Computed values

MnGa2O4 (C2/m), (110) surface, 5.7 Å film by GGA-PBEsol (remark: not the ground state) → electron affinity 4.08 eV
TaWMo$_{2}$Se$_{8}$ (No. 8) by r2SCAN+rVV10 → lattice constant a 26.60 Å, lattice constant b 3.345 Å, lattice constant c 5.797 Å
NiPd$_{3}$Cu$_{2}$Sn$_{2}$ (No. 47) by GGA-PBEsol → formation energy -0.30 eV/atom
Sc$_{4}$ZnPt$_{7}$ (No. 5), far pair by HSE (remark: doubtful: it includes the strain energy of another functional's geometry) → interaction energy of the pair (negative for attraction) 0.330 eV
ordered In$_{0.625}$Ga$_{0.375}$As (No. 25) by r²SCAN → lattice constant a 4.196 Å, lattice constant b 8.392 Å, lattice constant c 11.91 Å
C15 YbIr$_{2}$, neutral Yb on the Ir site (YbIr), 24-atom cell by r²SCAN → density of states within about 0.4 eV of the Fermi level 0.636 states/eV per atom
Hg$_{3}$Zn$_{2}$SeTe$_{4}$ (No. 44), neutral vacancy on the Hg sublattice (VHg) (site 2 of 3), 30-atom cell, from the pure elements by N12 (remark: doubtful: it includes the strain energy of another functional's geometry) → formation energy 1.66 eV
Al$_{5}$B$_{2}$P$_{2}$As$_{5}$ (No. 160), Si on the Al site (SiAl) (site 2 of 5), 1 in 15 by PET-OMat-S+D3(BJ) (machine-learned potential) → substitution energy 1.00 eV
Al7GaN4P4 (P1) by PET-MAD-S 1.6 (machine-learned potential) → bulk modulus 129 GPa
Ag$_{3}$Ni$_{3}$TeO$_{8}$ (No. 12) by HSE → density of states within about 0.4 eV of the Fermi level 0.093 states/eV per atom, largest spin moment on one atom 1.708 μB
Mg3Hf2TaN6 (C2/m), (100) surface, 6.6 Å film by PET-MAD-S 1.6 (machine-learned potential) → surface energy 1.36 J/m2
In5GaN6 (P2), neutral N vacancy (next to 4 In), 24-atom cell, from the pure elements by vdW-DF (remark: doubtful: it includes the strain energy of another functional's geometry) → formation energy 1.38 eV
Ba$_{2}$SO (No. 115) by HSE → volume 33.1 Å³/atom
Zr2PdAu (P4/mmm) by r²SCAN → density of states within about 0.4 eV of the Fermi level 0.964 states/eV per atom
TaNi (P4/nmm), (001) surface, 17.3 Å film by TM → density of states within about 0.2 eV of the Fermi level 0.719 states/eV per atom
(110)-oriented CrIr surface (No. 123), 5.6 Å film by TASK (remark: doubtful: the run may have ended in a false, metastable or unconverged electronic or spin state) → work function 4.35 eV
Hf$_{3}$SnO$_{8}$ (No. 3), In on the Hf site (InHf) (site 1 of 3), 1 in 6 by r2SCANh → calculated widest gap near the Fermi level 4.700 eV, calculated gap between filled and empty levels 0.000 eV, net spin moment of the cell 1 μB, largest spin moment on one atom 0.204 μB
(001)-oriented Au$_{5}$Ag$_{2}$In$_{3}$ surface (No. 15), 7.7 Å film by HSE (remark: doubtful: it includes the strain energy of another functional's geometry) → surface energy 0.74 J/m2
Sc$_{2}$NbSi$_{2}$ (No. 127) by SevenNet-l3i5 (machine-learned potential) → elastic constant C44 63.02 GPa, Poisson's ratio (Hill average) 0.294, longitudinal speed of sound in a polycrystal 6.855 km/s, transverse speed of sound in a polycrystal 3.703 km/s, elastic Debye temperature 467.2 K
(001)-oriented NbRuP surface (No. 62), 3.6 Å film by HSEsol (remark: doubtful: it includes the strain energy of another functional's geometry) → surface energy 2.89 J/m2
Y$_{3}$AsTe$_{2}$ (No. 164), Zr on the Y site (ZrY) (next to 3 As and 3 Te), 1 in 12 by TM → density of states within about 0.4 eV of the Fermi level 0.526 states/eV per atom
(100)-oriented Cs$_{2}$MnF$_{2}$Cl$_{4}$ surface (No. 139), 13.8 Å film by GGA-PBEsol → largest spin moment on one atom 2.522 μB
La$_{2}$Rh$_{4}$AlGe$_{3}$ (No. 115), neutral Al self-interstitial (Al$_{i}$), 30-atom cell, from the pure elements by GGA-PBEsol → formation energy 1.76 eV
Mg$_{2}$Nb$_{16}$C$_{9}$ (No. 8), far pair by r²SCAN → lattice constant a 11.26 Å, lattice constant b 9.418 Å, lattice constant c 7.411 Å, shortest distance between the two Mg atoms 4.992 Å
(110)-oriented CoNi$_{2}$Cu$_{2}$Al$_{5}$ surface (No. 99), 4.1 Å film by GGA-PBEsol → surface energy 1.66 J/m2
KYbS$_{2}$, film with its surfaces parallel to the (11$\bar{2}$0) planes, about 8 Å thick by GGA-PBEsol (remark: 4f levels left out) → density of states within about 0.2 eV of the Fermi level 3.161 states/eV per atom
Cd3ZnSe4 (Amm2), neutral Zn vacancy, 32-atom cell, from the pure elements by PET-OMat-S (machine-learned potential) → formation energy 3.13 eV
(101)-oriented Ti$_{4}$VGe$_{3}$ surface (No. 140), 4.4 Å film by GGA-PBEsol → surface energy 2.05 J/m2
(010)-oriented ordered Zr$_{0.6}$Ti$_{0.4}$N surface (No. 71), 4.4 Å film by SOGGA (remark: doubtful: it includes the strain energy of another functional's geometry) → surface energy 1.65 J/m2
MgY$_{6}$Ru$_{5}$ (No. 12), Fe on the Ru site (FeRu) (site 3 of 3), 1 in 10 by r²SCAN → net spin moment of the cell 2.761 μB, largest spin moment on one atom 2.982 μB
(110)-oriented Ca$_{2}$Ru$_{3}$O$_{8}$ surface (No. 12), 5.0 Å film by HSE (remark: doubtful: it includes the strain energy of another functional's geometry) → surface energy 0.90 J/m2
ZnO2 (Pa-3), (001) surface, 9.8 Å film by WC → surface energy 0.92 J/m2